DFT results

When Ca₃In [Fm-3m] is calculated with GGA-PBE, the crystallographic density D_x is 2.984 g/cm^3, the mean NN distance is 3.489 Å, the a-axis lattice constant is 8.058 Å and the In-site bond length averaged over the 8 nearest neighbours is 3.489 Å. Experiment gives it a = 7.86 Å (Fe3Al type (D0_3)). When As₃AlB₂N₆ [Amm2] is calculated with rev-vdW-DF2, the crystallographic density D_x is 3.625 g/cm^3, the mean NN distance is 1.676 Å, the a-axis lattice constant is 5.381 Å, the lattice constant b is 2.785 Å, the length of lattice vector c is 21.85 Å and the As-site bond length averaged over the 3 nearest neighbours is 2.021 Å. We ran GGA-PBE on NiSi (nickel monosilicide) [P6₃/mmc] and found that its crystallographic density D_x is 5.605 g/cm^3, its mean NN distance is 2.358 Å, its a-axis lattice constant is 3.510 Å, its length of lattice vector c is 4.819 Å and its closest interatomic contact involving nickel is 2.358 Å. Measurements on NiSi (orthorhombic, Pnma) find a density of 5.97 g/cm³ (calculated from X-ray lattice constants). We ran GGA-PBE on LiNa₂SbI₆ [P4/m] and found that its crystallographic density D_x is 3.894 g/cm^3, its mean NN distance is 3.088 Å, its a-axis lattice constant is 8.253 Å, its length of lattice vector c is 5.859 Å and its Na-site bond length averaged over the 4 nearest neighbours is 3.533 Å. We ran GGA-PBE on Na₂Te (sodium telluride) [Pnma] and found that its crystallographic density D_x is 3.207 g/cm^3, its mean NN distance is 3.123 Å, its a-axis lattice constant is 7.961 Å, its lattice constant b is 4.808 Å, its length of lattice vector c is 9.393 Å and its closest interatomic contact involving sodium is 3.073 Å. As measured, Na2Te (Fm-3m) has a density of 2.9 g/cm³. When BeLa₃PS₄ [P-43m] ((001) in-plane biaxial strain of -2%) is calculated with GGA-PBEsol, the crystallographic density D_x is 4.410 g/cm^3, the mean NN distance is 2.430 Å, the shortest S–X distance (X in the first shell) is 2.073 Å, the longest center-to-vertex distance in the S coordination polyhedron is 2.073 Å and the out-of-plane strain normal to (001) is 2.335 %. We ran GGA-PBEsol on TiTaNb₂Co₄ [Amm2] and found that its crystallographic density D_x is 10.11 g/cm^3, its mean NN distance is 2.522 Å, its a-axis lattice constant is 4.145 Å, its lattice constant b is 6.536 Å, its length of lattice vector c is 7.888 Å and its mean first-shell distance at the Co site is 2.749 Å. We ran GGA-PBE on Ru₂RhNi [P3m1] and found that its crystallographic density D_x is 11.39 g/cm^3, its mean NN distance is 2.588 Å, its a-axis lattice constant is 2.700 Å, its length of lattice vector c is 8.397 Å and its Rh-site bond length averaged over the 12 nearest neighbours is 2.673 Å. We ran r²SCAN on Sn₃S₂Se [P-3m1] and found that its crystallographic density D_x is 5.439 g/cm^3, its mean NN distance is 2.927 Å, its a-axis lattice constant is 4.159 Å, its length of lattice vector c is 10.18 Å and its Sn-site bond length averaged over the 6 nearest neighbours is 2.940 Å. When Rb₃TaNb₂O₉ [Cm] is calculated with GGA-PBEsol, the crystallographic density D_x is 6.389 g/cm^3, the mean NN distance is 2.087 Å, the a-axis lattice constant is 5.736 Å, the lattice constant b is 5.726 Å, the length of lattice vector c is 12.14 Å and the angle between the a and c axes of the conventional cell is 90.12 deg. We ran GGA-PBE on CaZrAs₂Si₂ [Imm2] and found that its crystallographic density D_x is 4.490 g/cm^3, its mean NN distance is 2.604 Å, its a-axis lattice constant is 3.661 Å, its lattice constant b is 3.666 Å, its length of lattice vector c is 18.59 Å and its mean first-shell distance at the As site is 2.485 Å. When Mn₂BiCl [P4mm] is calculated with rev-vdW-DF2, the crystallographic density D_x is 6.365 g/cm^3, the mean NN distance is 2.510 Å, the a-axis lattice constant is 3.892 Å, the length of lattice vector c is 6.101 Å and the Bi-site bond length averaged over the 4 nearest neighbours is 2.737 Å.